DFT results

| formula | symmetry | system | functional | remark | E_vac − E_VBM [eV] |
|---|---|---|---|---|---|
| monoclinic Sb₄STe₅ | Cm | two-dimensional (2D) nanosheet, 3L | r²SCAN+D4 | doubtful | 4.41 |
| (101)-oriented tetragonal Ba₃In₂O₄S₂ surface | I4/mmm | film thickness 4.2 Å | r2SCAN meta-GGA | - | 5.02 |
| (11-20)-oriented trigonal CsSrBiBr₆ surface | P312 | film thickness 7.6 Å | DFT (PBEsol) | - | 6.36 |
| monoclinic PbCdBr₂I₂ | C2/m | two-dimensional (2D) nanosheet, layer count 1 | HSE06+D3(BJ) | - | 7.01 |